Simulation summary

## In-Ga-Zn oxide (amorphous, 2:1:2 metal atomic ratio), O atom (bonded to 3 In and 1 Zn at 2.02 to 2.24 Å), pristine structure from quench run 2
HSE06 on r²SCAN geometries results
remark: such values missed their lab check; a learned potential made the glass
quadrupole coupling C_Q of ¹⁷O: -2.42 MHz

## amorphous In-Ga-Zn oxide (In:Ga:Zn = 4:2:3), O atom (bonded to 1 In, 1 Ga and 1 Zn; 3.68 Å from the defect) at interstitial H (charge -1; as a hydroxyl; nearest metals In at 2.3 Å, Zn at 2.5 Å, In at 2.6 Å, Zn at 2.8 Å and In at 2.9 Å)
DFT-r2SCAN results
remark: such values missed their lab check; a learned potential made the glass; metals trap two of the electrons, and in HSE06 such forms are almost never as stable as charge +1; includes a lasting rearrangement of the glass
quadrupole coupling C_Q of ¹⁷O: 5.57 MHz
field-gradient asymmetry η: 0.30

## amorphous In-Ga-Zn oxide (In:Ga:Zn = 3:1:2), O atom (bonded to 3 In and 1 Zn; 3.64 Å from the defect) at an O vacancy (charge +2; the missing O was bonded to 2 In and 1 Zn; nearest metals Zn at 2.0 Å, In at 2.3 Å, In at 2.6 Å, Ga at 3.2 Å and Zn at 3.3 Å)
HSE06 on r²SCAN geometries results
remark: such values missed their lab check; a learned potential made the glass
quadrupole coupling C_Q of ¹⁷O: -2.10 MHz

## a-InGaZnO4 cooled at a rate of 270 × 10¹² K/s, O atom (of a hydroxyl; neighbours Ga at 2.02 Å (which has 5 O), Zn at 2.07 Å (5 O), In at 2.23 Å (5 O); H at 0.974 Å; 0.97 Å from the defect) at interstitial H (charge +1; as a hydroxyl; nearest metals Zn at 2.6 Å, Ga at 2.7 Å, In at 2.7 Å, Zn at 2.7 Å and Zn at 2.8 Å)
LAK on r²SCAN geometries results
remark: such values missed their lab check; a learned potential made the glass
quadrupole coupling C_Q of ¹⁷O: -6.25 MHz
field-gradient asymmetry η: 0.36

## indium gallium oxide (amorphous, 1 In per 1 Ga), O atom (neighbours In at 2.09 Å (which has 6 O), In at 2.11 Å (6 O), In at 2.24 Å (5 O), In at 2.26 Å (6 O); 3.19 Å from the defect) at an O vacancy (charge +2; the missing O was bonded to 1 In and 2 Ga; nearest metals Ga at 1.9 Å, In at 2.5 Å, Ga at 2.7 Å, In at 3.4 Å and Ga at 3.5 Å)
LAK on r²SCAN geometries results
remark: such values missed their lab check; a learned potential made the glass; includes a lasting rearrangement of the glass; the sign means little, as η is near 1
quadrupole coupling C_Q of ¹⁷O: 2.67 MHz
field-gradient asymmetry η: 0.94

## amorphous form of Ga2O3, O atom (bonded to 3 Ga; 3.07 Å from the defect) at an O vacancy holding one H (charge -1; as H on metal; the missing O was bonded to 4 Ga; nearest metals Ga at 1.9 Å, Ga at 2.1 Å, Ga at 2.2 Å, Ga at 2.3 Å and Ga at 3.2 Å)
HSE06 on r²SCAN geometries results
remark: such values missed their lab check; a learned potential made the glass; metals trap two of the electrons, and in HSE06 such forms are almost never as stable as charge +1
quadrupole coupling C_Q of ¹⁷O: 4.70 MHz

## In-Ga-Zn oxide (amorphous, 4:1:1 metal atomic ratio), O atom (bonded to 2 In and 1 Zn; to 3 In and 1 Zn without the defect; 1.61 Å from the defect) at an O vacancy holding two H (charge +2; as one H on metal and a hydroxyl; the missing O was bonded to 2 In, 1 Ga and 1 Zn; nearest metals In at 1.6 Å, Ga at 2.4 Å, In at 2.5 Å, Zn at 2.8 Å and In at 3.7 Å)
LAK on r²SCAN geometries results
remark: such values missed their lab check; a learned potential made the glass
quadrupole coupling C_Q of ¹⁷O: -2.02 MHz

## In-Ga-Zn oxide (amorphous, 1:3:2 metal atomic ratio), O atom (bonded to 2 Ga and 2 Zn at 1.87 to 2.08 Å), pristine structure from quench run 3
DFT-r2SCAN results
remark: such values missed their lab check; a learned potential made the glass; the sign means little, as η is near 1
quadrupole coupling C_Q of ¹⁷O: 2.31 MHz
field-gradient asymmetry η: 0.93

## gallium zinc oxide (amorphous, 1 Ga per 2 Zn), O atom (bonded to 2 Ga and 1 Zn; 3.53 Å from the defect) at interstitial H (charge +1; as a hydroxyl; nearest metals Ga at 2.4 Å, Zn at 2.5 Å, Zn at 2.6 Å, Ga at 2.8 Å and Zn at 3.1 Å)
DFT-r2SCAN results
remark: such values missed their lab check; a learned potential made the glass
quadrupole coupling C_Q of ¹⁷O: 5.74 MHz
field-gradient asymmetry η: 0.45

## indium zinc oxide (amorphous, 1 In per 2 Zn), O atom (bonded to 2 In and 2 Zn at 1.99 to 2.24 Å), pristine structure from quench run 2
r²SCAN with semicore states results
remark: such values missed their lab check; a learned potential made the glass
quadrupole coupling C_Q of ¹⁷O: 2.43 MHz

## amorphous form of In2O3, O atom (bonded to 4 In; 3.28 Å from the defect) at an O vacancy holding one H (charge -1; as H on metal; the missing O was bonded to 3 In; nearest metals In at 1.4 Å, In at 1.9 Å, In at 2.3 Å, In at 3.1 Å and In at 3.8 Å)
HSE06 on r²SCAN geometries results
remark: such values missed their lab check; a learned potential made the glass; metals trap two of the electrons, and in HSE06 such forms are almost never as stable as charge +1
quadrupole coupling C_Q of ¹⁷O: 4.12 MHz

## indium zinc oxide (amorphous, 5 In per 1 Zn), O atom (bonded to 4 In at 2.11 to 2.29 Å), pristine structure from quench run 2
LAK on r²SCAN geometries results
remark: such values missed their lab check; a learned potential made the glass
quadrupole coupling C_Q of ¹⁷O: 2.94 MHz

## indium gallium oxide (amorphous, 3 In per 1 Ga), O atom (bonded to 3 In and 1 Ga; 2.52 Å from the defect) at interstitial H (charge -1; as a hydroxyl; nearest metals Ga at 2.5 Å, Ga at 2.5 Å, In at 2.5 Å, In at 2.6 Å and In at 2.7 Å)
DFT-r2SCAN results
remark: such values missed their lab check; a learned potential made the glass; metals trap two of the electrons, and in HSE06 such forms are almost never as stable as charge +1
quadrupole coupling C_Q of ¹⁷O: -2.09 MHz
field-gradient asymmetry η: 0.71

## In-Ga-Zn oxide (amorphous, 2:1:1 metal atomic ratio), O atom (bonded to 1 In, 1 Ga and 1 Zn; 2.44 Å from the defect) at interstitial H (charge +1; as a hydroxyl; nearest metals Zn at 2.3 Å, In at 2.6 Å, In at 2.7 Å, In at 2.9 Å and In at 2.9 Å)
DFT-r2SCAN results
remark: such values missed their lab check; a learned potential made the glass
quadrupole coupling C_Q of ¹⁷O: 5.10 MHz
field-gradient asymmetry η: 0.11

## In-Ga-Zn oxide (amorphous, 2:1:3 metal atomic ratio), O atom (bonded to 2 In and 1 Ga at 1.85 to 2.14 Å), pristine structure from quench run 2
LAK on r²SCAN geometries results
remark: such values missed their lab check; a learned potential made the glass
quadrupole coupling C_Q of ¹⁷O: 4.18 MHz

## In-Ga-Zn oxide (amorphous, 1:2:1 metal atomic ratio), O atom (bonded to 1 In, 1 Ga and 2 Zn; 3.77 Å from the defect) at interstitial H (charge -1; as a hydroxyl; nearest metals Zn at 2.4 Å, Ga at 2.5 Å, Zn at 2.6 Å, Ga at 2.7 Å and Zn at 2.7 Å)
DFT-r2SCAN results
remark: such values missed their lab check; a learned potential made the glass; it may ionize in a larger cell; metals trap two of the electrons, and in HSE06 such forms are almost never as stable as charge +1
quadrupole coupling C_Q of ¹⁷O: -2.24 MHz
field-gradient asymmetry η: 0.71